{"formula": "Y₂NiPt₃Si₄", "sg": "P-4m2", "xc": "r²SCAN", "C11 [GPa]": 239, "C12 [GPa]": 93.9, "C13 [GPa]": 142, "C33 [GPa]": 235, "C44 [GPa]": 72.0, "C66 [GPa]": 35.5}
{"formula": "CaMoON₂", "sg": "P1", "xc": "r²SCAN", "E_hull [meV atom⁻¹]": 88, "cohesive energy E_c [eV per atom]": 5.49, "calculated density [g/cm³]": 4.86}
{"formula": "KPuTeCl2", "sg": "Cmcm", "xc": "r2SCAN+rVV10", "cell volume per atom [A^3/atom]": 32.5}
{"formula": "Na₂CeMnSe₄", "sg": "P2/m", "xc": "r2SCAN shifted to the HSE06 gap", "index of refraction at 589 nm along a principal axis tilted 9° from a": 2.09, "index of refraction at 589 nm almost perpendicular to the ab-plane": 2.45, "refractive index n along [010] at λ = 589 nm": 2.54}
{"formula": "Cs₂CaAt₂Cl₂", "sg": "I4/mmm", "xc": "r2SCAN shifted to the HSE06 gap + spin-orbit coupling", "long-wavelength refractive index": 1.85, "electronic dielectric constant": 3.41, "refractive index at 589 nm": 1.90, "double refraction at long wavelengths": 0.049, "optical anisotropy Δn (589 nm)": 0.061, "ν_d": 20}
{"formula": "Ba₃BiN₂", "sg": "Cmcm", "xc": "r2SCAN+rVV10 shifted to the HSE06 gap", "calculated absorption onset relative to the band gap [eV]": 0.32, "E_onset (direct absorption, α = 10/μm) [eV]": 1.64, "direct absorption coefficient at 589 nm [per μm]": 15, "theoretical maximum power conversion efficiency of a 0.5 μm thick solar cell from direct absorption [%]": 23.3}
{"formula": "Li₃YNp₂Se₆", "sg": "C2/m", "xc": "r²SCAN", "formation energy [eV per atom]": -1.82}
{"formula": "Rb3Tm2Cu4Br13", "sg": "Pn-3", "xc": "r2SCAN+rVV10", "barycentre of the filled part of the Br 4p band referenced to the valence band edge E_v [eV]": -3.56}
{"formula": "CsPdAlF₆", "sg": "Pnma", "xc": "r²SCAN", "average Bader volume per Cs atom [Å^3]": 36.3, "average Bader volume per Pd atom [Å^3]": 14.8, "average Bader volume per Al atom [Å^3]": 3.0, "average Bader volume per F atom [Å^3]": 14.1}
{"formula": "La₃AuSn₃", "sg": "C2/m", "case": "119Sn Mössbauer spectroscopy", "xc": "r²SCAN", "site-averaged isomer shift δ_IS (CaSnO₃ or SnO₂ reference) [mm/s]": 1.93}
{"formula": "Mn₂VAl", "sg": "Fm-3m", "xc": "r2SCAN + spin-orbit coupling", "Mn orbital moment for magnetization along the a axis [μB]": 0.005, "V orbital moment for magnetization along the a axis [μB]": -0.020, "Al orbital moment for magnetization along the a axis [μB]": 0.002}
{"formula": "C₁₅H₁₃F", "sg": "Cc", "xc": "r2SCAN+rVV10", "E_hull [meV atom⁻¹]": 170, "cohesive energy E_c [eV per atom]": 5.14, "calculated density [g/cm³]": 1.33}
{"formula": "La2PtGa8", "sg": "P4/mmm", "xc": "r²SCAN", "wavelength of the dip in R(λ) [nm]": 670, "minimum reflectance of the dip [%]": 63}
{"formula": "Ni₂O(PO₄)", "sg": "Pnma", "xc": "r2SCAN+U", "minimum P–O interatomic distance [Å]": 1.49, "minimum Ni–O interatomic distance [Å]": 1.92}
{"formula": "MnNi₆Ga", "sg": "P4/mmm", "xc": "r²SCAN", "manganese site moment [μB]": 3.53, "gallium site moment [μB]": -0.04}
{"formula": "SeO2", "sg": "P212121", "xc": "r2SCAN+rVV10", "m_e* (DOS) [m0]": 5.7, "N_c at room temperature [cm⁻³]": 3.4e+20, "energy separation to the next conduction band [eV]": 0.00, "m_h [m0]": 5.6, "hole DOS mass m_dh [m0]": 14, "effective valence band density of states (300 K) [cm⁻³]": 1.4e+21}
{"formula": "ZnSnF₄", "sg": "P1", "xc": "r2SCAN shifted to the HSE06 gap", "long-wavelength refractive index": 1.73, "electronic dielectric constant": 3.00, "refractive index at 589 nm": 1.77, "double refraction at long wavelengths": 0.095, "optical anisotropy Δn (589 nm)": 0.124, "ν_d": 24}
{"formula": "YInSn", "sg": "P3m1", "xc": "r²SCAN", "average net Bader charge per Y atom [e]": 1.57, "average net Bader charge per In atom [e]": -0.58, "average net Bader charge per Sn atom [e]": -0.99}
{"formula": "CrNi₆Au", "sg": "P4/mmm", "xc": "r²SCAN", "electric field gradient V_zz at Cr [×10²¹ V/m²]": 1.00, "asymmetry parameter η of the Cr EFG tensor": 0.00, "size of the Cr NMR quadrupolar coupling C_Q [MHz]": 3.64, "highest nuclear quadrupole resonance frequency of chromium [MHz]": 1.82}
{"formula": "Sr₈Sb₅Br", "sg": "I-4", "xc": "r2SCAN + spin-orbit coupling", "valence-band split-off energy [eV]": 0.48, "spin-splitting energy ΔE (VB) [meV]": 0.00, "spin-splitting energy ΔE (CB) [meV]": 0.00}
{"formula": "Sc₆MnGa₂", "sg": "P-62m", "xc": "r²SCAN", "wavelength of the dip in R(λ) [nm]": 570, "minimum reflectance of the dip [%]": 41}
{"formula": "Rb₂Mg₃GeAs₄", "sg": "C222", "xc": "r2SCAN+rVV10", "average net Bader charge per Rb atom [e]": 0.79, "average net Bader charge per Mg atom [e]": 1.59, "average net Bader charge per Ge atom [e]": 0.31, "average net Bader charge per As atom [e]": -1.67}
{"formula": "SrCuCrTe3", "sg": "P21/m", "xc": "r2SCAN+rVV10", "magnetic moment [Bohr magnetons per atom]": 0.00}
{"formula": "TlPuCl₆", "sg": "R-3", "xc": "r2SCAN+U", "cell volume per atom [A^3/atom]": 32.4}
{"formula": "La₅Cu₃", "sg": "P4/mmm", "xc": "r²SCAN", "remark": "metallic, and in good metals electrons carry most of the heat", "Pugh's ductility index (B/G)": 2.00, "v_l [km/s]": 3.23, "transverse sound velocity [km/s]": 1.77, "average sound velocity [km/s]": 1.97, "characteristic Debye temperature Θ [K]": 194, "κ_L,min [W/(m·K)]": 0.41}
{"formula": "BaCu₂", "sg": "I4₁/amd", "xc": "r²SCAN", "C11 [GPa]": 66.6, "C12 [GPa]": 29.4, "C13 [GPa]": 31.7, "C33 [GPa]": 68.5, "C44 [GPa]": 19.9, "C66 [GPa]": 21.0}
{"formula": "Zr₅NbMn₆", "sg": "Immm", "xc": "r²SCAN", "orbital-resolved DOS at E_F for Zr 4d (eV⁻¹ per Zr atom)": 0.82, "orbital-resolved DOS at E_F for Nb 4d (eV⁻¹ per Nb atom)": 0.51, "orbital-resolved DOS at E_F for Mn 3d (eV⁻¹ per Mn atom)": 0.57}
{"formula": "LuCr₄Al₈", "sg": "I4/mmm", "xc": "r²SCAN", "compression modulus [GPa]": 99}
{"formula": "Mg₈AgZn₂", "sg": "C2/m", "xc": "r²SCAN", "Re(ε) at 633 nm": -30, "optical dielectric constant (imaginary part, 633 nm)": 21}
{"formula": "MnSn₂S₄", "sg": "Imma", "xc": "r²SCAN", "centroid of the occupied S 3p PDOS (E_F = 0) [eV]": -3.68}
{"formula": "FeCo₃", "sg": "I4/mmm", "xc": "r²SCAN", "plasma frequency ω_p [eV]": 6.81, "v_F,rms [×10⁵ m/s]": 5.78, "ρ_0 × λ [×10⁻¹⁶ Ω m²]": 7.74, "ħω_p,min [eV]": 6.65, "highest plasma frequency ω_p in any direction [eV]": 6.89, "ρλ product along the best axis [×10⁻¹⁶ Ω m²]": 7.32}
{"formula": "Ni12GaSn3", "sg": "P4/mmm", "xc": "r²SCAN", "magnetic moment [Bohr magnetons per atom]": 0.09}